First-principles data

compound  case  functional  remark  result
amorphous form of InGaZnO₄  Zn atom (neighbours O at 1.88, 1.92, 1.96 and 2.02 Å; H at 1.98 Å; nearest metal Zn at 3.04 Å; 1.98 Å from the defect) at interstitial H (charge 0; as H on metal; nearest metals Zn at 2.0 Å, Ga at 2.3 Å, Ga at 2.5 Å, Zn at 2.6 Å and Zn at 2.7 Å)  DFT (r2SCAN)  a learned potential made the glass; the structure isn't a minimum in HSE06; this form is never the stable one in HSE06  s-projected atomic spin population (PAW sphere) -0.011 electrons; p-orbital spin population in the atom's PAW sphere -0.006 electrons; local d spin magnetization in the PAW sphere 0.053 electrons
amorphous gallium-zinc oxide (2:1 Ga:Zn)  Ga atom (neighbours O at 1.85, 1.86 and 1.92 Å; nearest metal Ga at 3.02 Å; 1.77 Å from the defect) with the most spin in its sphere at an O vacancy (charge +1; the missing O was bonded to 2 Ga and 2 Zn; nearest metals Ga at 1.8 Å, Zn at 2.1 Å, Ga at 2.4 Å, Zn at 2.5 Å and Ga at 3.4 Å)  LAK on r2SCAN geometries  a learned potential made the glass; this form is never the stable one in HSE06  s-projected atomic spin population (PAW sphere) 0.160 electrons; p-orbital spin population in the atom's PAW sphere 0.126 electrons; local d spin magnetization in the PAW sphere -0.002 electrons
a-In–Ga–Zn–O with cation ratio In:Ga:Zn = 2:1:3  Zn atom (neighbours O at 1.92, 1.93, 1.97 and 1.97 Å; nearest metal Ga at 2.93 Å; 4.37 Å from the defect) at an O vacancy holding one H (charge 0; as H on metal; the missing O was bonded to 2 In, 1 Ga and 1 Zn; nearest metals Zn at 2.1 Å, In at 2.2 Å, In at 2.2 Å, Ga at 2.2 Å and Zn at 3.4 Å)  LAK on r2SCAN geometries  a learned potential made the glass; this form is never the stable one in HSE06  s-projected atomic spin population (PAW sphere) -0.003 electrons; p-orbital spin population in the atom's PAW sphere -0.003 electrons; local d spin magnetization in the PAW sphere 0.003 electrons
amorphous Ga-Zn oxide (Ga:Zn = 5:1)  Ga atom (neighbours O at 1.82, 1.84, 1.86 and 1.89 Å; nearest metal Ga at 2.84 Å; 2.54 Å from the defect) at interstitial H (charge 0; as H on metal; nearest metals Ga at 2.0 Å, Ga at 2.1 Å, Ga at 2.3 Å, Ga at 2.5 Å and Ga at 3.0 Å)  HSE06 on r2SCAN geometries  a learned potential made the glass; this form is never the stable one in HSE06  s-projected atomic spin population (PAW sphere) -0.002 electrons; p-orbital spin population in the atom's PAW sphere -0.004 electrons; local d spin magnetization in the PAW sphere -0.001 electrons
amorphous Ga2O3  Ga atom (neighbours O at 1.83 and 1.91 Å; H at 1.56 Å; nearest metal Ga at 2.70 Å; 1.12 Å from the defect) at an O vacancy holding one H (charge 0; as H on metal; the missing O was bonded to 3 Ga; nearest metals Ga at 1.1 Å, Ga at 1.8 Å, Ga at 3.0 Å, Ga at 3.5 Å and Ga at 3.7 Å)  HSE06 on r2SCAN geometries  a learned potential made the glass; this form is never the stable one in HSE06  s-projected atomic spin population (PAW sphere) 0.007 electrons; p-orbital spin population in the atom's PAW sphere 0.115 electrons; local d spin magnetization in the PAW sphere 0.020 electrons
a-In–Ga–Zn–O with cation ratio In:Ga:Zn = 2:1:2  O atom (neighbours Ga at 1.86 Å (which has 3 O), Zn at 2.12 Å (5 O), In at 2.20 Å (5 O), In at 2.20 Å (6 O); 2.69 Å from the defect) at an O vacancy (charge +1; the missing O was bonded to 2 Ga and 1 Zn; nearest metals Ga at 1.6 Å, Ga at 1.9 Å, Zn at 2.1 Å, Zn at 3.0 Å and In at 3.2 Å)  LAK on r2SCAN geometries  a learned potential made the glass; this form is never the stable one in HSE06  s-projected atomic spin population (PAW sphere) 0.005 electrons; p-orbital spin population in the atom's PAW sphere 0.045 electrons
amorphous indium-gallium oxide (2:1 In:Ga)  In atom (neighbours O at 2.02, 2.08, 2.09, 2.11 and 2.20 Å; nearest metal In at 3.08 Å; 5.28 Å from the defect) at an O vacancy (charge +1; the missing O was bonded to 2 In and 2 Ga; nearest metals Ga at 1.8 Å, In at 2.5 Å, Ga at 2.6 Å, In at 2.8 Å and Ga at 3.4 Å)  HSE06 on r2SCAN geometries  a learned potential made the glass; it may ionize in a larger cell; this form is never the stable one in HSE06  s-projected atomic spin population (PAW sphere) 0.005 electrons; p-orbital spin population in the atom's PAW sphere 0.004 electrons; local d spin magnetization in the PAW sphere 0.001 electrons
a-In–Ga–Zn–O with cation ratio In:Ga:Zn = 2:3:1  In atom (neighbours O at 2.12, 2.13, 2.15, 2.21 and 2.24 Å; nearest metal Ga at 3.05 Å; 2.33 Å from the defect) at an O vacancy (charge +1; the missing O was bonded to 2 In and 2 Ga; nearest metals Ga at 1.9 Å, In at 2.3 Å, Ga at 2.5 Å, In at 2.8 Å and In at 3.6 Å)  DFT (r2SCAN)  a learned potential made the glass; it may ionize in a larger cell; this form is never the stable one in HSE06  s-projected atomic spin population (PAW sphere) 0.011 electrons; p-orbital spin population in the atom's PAW sphere 0.008 electrons; local d spin magnetization in the PAW sphere 0.005 electrons
amorphous gallium-zinc oxide (1:5 Ga:Zn)  H atom (neighbours Zn at 1.59 Å (which has 3 O), Zn at 1.72 Å (3 O); nearest O at 2.45 and 2.66 Å) at interstitial H (charge 0; as H on metal; nearest metals Zn at 1.6 Å, Zn at 1.7 Å, Zn at 2.6 Å, Zn at 2.7 Å and Ga at 3.3 Å)  DFT (r2SCAN)  a learned potential made the glass; the structure isn't a minimum in HSE06; this form is never the stable one in HSE06  s-projected atomic spin population (PAW sphere) 0.083 electrons
a-In–Ga–Zn–O with cation ratio In:Ga:Zn = 1:2:1  Ga atom (neighbours O at 1.87, 1.88, 1.89, 1.94 and 2.11 Å; nearest metal Ga at 2.92 Å; 3.05 Å from the defect) at interstitial H (charge 0; as H on metal; nearest metals Ga at 1.7 Å, Ga at 2.7 Å, In at 2.9 Å, Ga at 3.0 Å and Ga at 3.1 Å)  LAK on r2SCAN geometries  a learned potential made the glass; this form is never the stable one in HSE06  s-projected atomic spin population (PAW sphere) -0.001 electrons; p-orbital spin population in the atom's PAW sphere -0.001 electrons; local d spin magnetization in the PAW sphere 0.000 electrons
a-In–Ga–Zn–O with cation ratio In:Ga:Zn = 5:1:6  In atom (neighbours O at 2.02, 2.06, 2.14, 2.17 and 2.19 Å; nearest metal Ga at 3.07 Å; 2.64 Å from the defect) at an O vacancy (charge +1; the missing O was bonded to 1 In, 1 Ga and 2 Zn; nearest metals Ga at 1.7 Å, Zn at 1.8 Å, Zn at 2.0 Å, In at 2.6 Å and Zn at 3.3 Å)  LAK on r2SCAN geometries  a learned potential made the glass; this form is never the stable one in HSE06  s-projected atomic spin population (PAW sphere) -0.002 electrons; p-orbital spin population in the atom's PAW sphere -0.002 electrons; local d spin magnetization in the PAW sphere 0.002 electrons
amorphous In-Zn oxide (In:Zn = 5:1)  O atom (neighbours In at 2.04 Å (which has 5 O), In at 2.07 Å (3 O), In at 2.13 Å (5 O); 2.86 Å from the defect) at an O vacancy (charge +1; the missing O was bonded to 1 In and 2 Zn; nearest metals In at 1.7 Å, Zn at 2.1 Å, Zn at 2.7 Å, In at 3.6 Å and In at 3.6 Å)  HSE06 on r2SCAN geometries  a learned potential made the glass; this form is never the stable one in HSE06  s-projected atomic spin population (PAW sphere) 0.005 electrons; p-orbital spin population in the atom's PAW sphere 0.052 electrons
a-In–Ga–Zn–O with cation ratio In:Ga:Zn = 4:1:1  In atom (neighbours O at 2.04, 2.07, 2.10, 2.12 and 2.23 Å; nearest metal In at 3.19 Å; 2.45 Å from the defect) at an O vacancy (charge +1; the missing O was bonded to 3 In and 1 Zn; nearest metals In at 2.0 Å, In at 2.3 Å, Zn at 2.4 Å, In at 2.4 Å and Zn at 3.2 Å)  HSE06 on r2SCAN geometries  a learned potential made the glass; it may ionize in a larger cell; this form is never the stable one in HSE06  s-projected atomic spin population (PAW sphere) 0.004 electrons; p-orbital spin population in the atom's PAW sphere -0.001 electrons; local d spin magnetization in the PAW sphere 0.000 electrons
amorphous indium-gallium oxide (1:1 In:Ga)  In atom (neighbours O at 2.04, 2.07, 2.11, 2.15 and 2.31 Å; nearest metal Ga at 3.03 Å; 5.08 Å from the defect) at an O vacancy (charge +1; the missing O was bonded to 2 In and 1 Ga; nearest metals In at 2.0 Å, In at 3.0 Å, Ga at 3.1 Å, Ga at 3.2 Å and Ga at 3.3 Å)  LAK on r2SCAN geometries  a learned potential made the glass; this form is never the stable one in HSE06  s-projected atomic spin population (PAW sphere) 0.004 electrons; p-orbital spin population in the atom's PAW sphere 0.002 electrons; local d spin magnetization in the PAW sphere 0.001 electrons
a-In–Ga–Zn–O with cation ratio In:Ga:Zn = 1:1:2  In atom (neighbours O at 2.10, 2.11, 2.27 and 2.31 Å; nearest metal Zn at 3.11 Å; 1.95 Å from the defect) with the most spin in its sphere at an O vacancy (charge +1; the missing O was bonded to 2 In and 2 Zn; nearest metals In at 2.0 Å, Zn at 2.0 Å, In at 2.5 Å, Zn at 2.6 Å and Zn at 3.5 Å)  LAK on r2SCAN geometries  a learned potential made the glass; this form is never the stable one in HSE06  s-projected atomic spin population (PAW sphere) 0.160 electrons; p-orbital spin population in the atom's PAW sphere 0.119 electrons; local d spin magnetization in the PAW sphere -0.005 electrons
a-In–Ga–Zn–O with cation ratio In:Ga:Zn = 3:1:1  In atom (neighbours O at 2.02, 2.11, 2.13, 2.17 and 2.45 Å; nearest metal In at 3.24 Å; 4.25 Å from the defect) at an O vacancy (charge +1; the missing O was bonded to 2 In and 1 Ga; nearest metals Ga at 1.9 Å, In at 2.2 Å, In at 2.6 Å, In at 3.5 Å and In at 3.7 Å)  HSE06 on r2SCAN geometries  a learned potential made the glass; it may ionize in a larger cell; this form is never the stable one in HSE06  s-projected atomic spin population (PAW sphere) 0.013 electrons; p-orbital spin population in the atom's PAW sphere 0.005 electrons; local d spin magnetization in the PAW sphere 0.001 electrons
a-In–Ga–Zn–O with cation ratio In:Ga:Zn = 1:3:6  In atom (neighbours O at 2.17, 2.17, 2.19, 2.21, 2.21 and 2.25 Å; nearest metal Zn at 2.96 Å; 7.25 Å from the defect) at an O vacancy (charge +1; the missing O was bonded to 2 Ga and 1 Zn; nearest metals Ga at 1.8 Å, Zn at 2.2 Å, Ga at 2.3 Å, Zn at 3.1 Å and Ga at 3.1 Å)  DFT (r2SCAN)  a learned potential made the glass; it may ionize in a larger cell; this form is never the stable one in HSE06  s-projected atomic spin population (PAW sphere) 0.001 electrons; p-orbital spin population in the atom's PAW sphere 0.000 electrons; local d spin magnetization in the PAW sphere 0.000 electrons
amorphous gallium-zinc oxide (1:1 Ga:Zn)  Zn atom (neighbours O at 1.96, 2.00, 2.01 and 2.01 Å; nearest metal Ga at 2.69 Å; 2.57 Å from the defect) at an O vacancy (charge +1; the missing O was bonded to 2 Ga and 1 Zn; nearest metals Ga at 1.7 Å, Ga at 1.9 Å, Zn at 2.6 Å, Zn at 2.8 Å and Ga at 3.3 Å)  LAK on r2SCAN geometries  a learned potential made the glass; it may ionize in a larger cell; this form is never the stable one in HSE06  s-projected atomic spin population (PAW sphere) 0.007 electrons; p-orbital spin population in the atom's PAW sphere 0.005 electrons; local d spin magnetization in the PAW sphere 0.010 electrons
amorphous In-Zn oxide (In:Zn = 1:2)  Zn atom (neighbours O at 2.00, 2.01, 2.03, 2.31, 2.33 and 2.45 Å; nearest metal Zn at 2.81 Å; 4.63 Å from the defect) at an O vacancy (charge +1; the missing O was bonded to 2 In and 1 Zn; nearest metals Zn at 1.7 Å, In at 1.8 Å, In at 2.3 Å, In at 3.3 Å and Zn at 3.6 Å)  DFT (r2SCAN)  a learned potential made the glass; this form is never the stable one in HSE06  s-projected atomic spin population (PAW sphere) 0.001 electrons; p-orbital spin population in the atom's PAW sphere 0.001 electrons; local d spin magnetization in the PAW sphere 0.002 electrons
amorphous gallium-zinc oxide (1:2 Ga:Zn)  H atom (nearest O at 0.977 and 2.46 Å; its O has Ga at 1.91 Å (which has 4 O), Zn at 1.99 Å (4 O), Zn at 2.46 Å (5 O)) at interstitial H (charge 0; as a hydroxyl; nearest metals Ga at 2.4 Å, Zn at 2.5 Å, Ga at 2.6 Å, Zn at 2.7 Å and Zn at 2.8 Å)  LAK on r2SCAN geometries  a learned potential made the glass; this form is never the stable one in HSE06  s-projected atomic spin population (PAW sphere) -0.002 electrons
a-In–Ga–Zn–O with cation ratio In:Ga:Zn = 3:2:1  In atom (neighbours O at 2.10, 2.12, 2.12, 2.17 and 2.19 Å; nearest metal Ga at 3.00 Å; 3.94 Å from the defect) at an O vacancy (charge +1; the missing O was bonded to 1 In, 1 Ga and 2 Zn; nearest metals Ga at 1.9 Å, Zn at 2.2 Å, Zn at 2.2 Å, In at 2.4 Å and In at 3.5 Å)  LAK on r2SCAN geometries  a learned potential made the glass; it may ionize in a larger cell; this form is never the stable one in HSE06  s-projected atomic spin population (PAW sphere) 0.003 electrons; p-orbital spin population in the atom's PAW sphere 0.001 electrons; local d spin magnetization in the PAW sphere 0.000 electrons
amorphous In-Ga-Zn oxide (In:Ga:Zn = 3:1:2)  In atom (neighbours O at 2.03, 2.08, 2.16, 2.19 and 2.21 Å; nearest metal Zn at 3.13 Å; 2.21 Å from the defect) at an O vacancy (charge +1; the missing O was bonded to 2 In, 1 Ga and 1 Zn; nearest metals Ga at 1.8 Å, In at 2.2 Å, In at 2.6 Å, Zn at 2.7 Å and Ga at 3.7 Å)  DFT (r2SCAN)  a learned potential made the glass; it may ionize in a larger cell; this form is never the stable one in HSE06  s-projected atomic spin population (PAW sphere) 0.003 electrons; p-orbital spin population in the atom's PAW sphere 0.003 electrons; local d spin magnetization in the PAW sphere 0.004 electrons
amorphous In-Zn oxide (In:Zn = 1:1)  In atom (neighbours O at 2.07, 2.16, 2.20, 2.24, 2.24 and 2.49 Å; nearest metal Zn at 2.89 Å; 3.56 Å from the defect) at interstitial H (charge 0; as H on metal; nearest metals Zn at 1.8 Å, Zn at 1.8 Å, In at 3.6 Å, In at 3.6 Å and Zn at 3.6 Å)  DFT (r2SCAN)  a learned potential made the glass; this form is never the stable one in HSE06  s-projected atomic spin population (PAW sphere) -0.001 electrons; p-orbital spin population in the atom's PAW sphere -0.001 electrons; local d spin magnetization in the PAW sphere 0.000 electrons